First-principles data

| Crystal | Symmetry | System | Method | Remark | Result |
|---|---|---|---|---|---|
| ZrHfN₂ | I4₁/amd, no. 141 | - | PET-OMat-S (machine-learned potential) | - | C44 103.2 GPa; Poisson's ratio (Voigt–Reuss–Hill average) 0.269; longitudinal sound velocity v_l (polycrystalline) 6.367 km s⁻¹; shear sound speed (polycrystalline) 3.579 km s⁻¹; Debye temperature (elastic) 519.3 K |
| Ge₃N₂O₃ | Cmcm, no. 63 | - | DFT-PBEsol | - | effective mass of electrons 0.21 mₑ |
| tungsten diphosphide(010) surface | Cmc2₁, no. 36 | 5.6 Å film | revPBE | - | E_vac − E_F 4.9 eV |
| TaNb3N4 | Imm2 | (100) surface, 7.3 Å film | DFT (r2SCAN) | - | calculated E_gap 0.0 eV |
| SnGe₃(10-10) surface | P-3m1, no. 164 | 3.6 Å film, hydrogen-capped | DFT (r2SCAN) | - | calculated direct band gap 1.383 eV |
| disodium acetylide(110) surface | I4₁/acd, no. 142 | 11.8 Å film | PBE0@PBE | - | calculated E_gap 5.2 eV |
| SnHfSe₄ | - | nanosheet | DFT-PBE | - | E_vac − E_F 5.8 eV |
| Al₃InPAs₃ | Pm, no. 6 | - | DFT (r2SCAN) | - | maximum phonon frequency at Γ (simulation cell) 419.4 1/cm |
| FeAgAs(001) surface | P4/nmm, no. 129 | 6.0 Å film | DFT-PBE | doubtful | density of states within about 0.2 eV of the Fermi energy 0.541 states/eV per atom |
| SnCdSSe | R3m | sheet, 1 layer | rVV10 | doubtful | electron affinity (EA) 4.7 eV |
| HfZr₃Se₈ | Pmm2, no. 25 | nanosheet, 1 layer | HSE06@PBE | doubtful | electron affinity (EA) 4.5 eV |
| GaIn₂Sb₃ | P3m1, no. 156 | neutral vacant Sb site (next to 4 In), 24-atom cell | DFT-PBE | doubtful | density of states within about 0.4 eV of the Fermi energy 0.188 states/eV per atom |